Task: estimate the DFT-r2SCAN result for Cr interstitial migration in Zr in P6_3/mmc.
Answer: magnetic moment of Cr in the lowest-energy state 1.34 Bohr magnetons, relaxation volume in the lowest-energy state 13.6 Å3 and d_min(Cr-Zr) in the lowest-energy configuration 2.26 Å

Task: estimate the DFT-r2SCAN result for Cr interstitial migration in AlV2C in P6_3/mmc.
Answer: magnetic moment of Cr in the lowest-energy state 1.33 Bohr magnetons, relaxation volume in the lowest-energy state 13.8 Å3, d_min(Cr-Al) in the lowest-energy configuration 2.19 Å and d_min(Cr-V) in the lowest-energy configuration 2.46 Å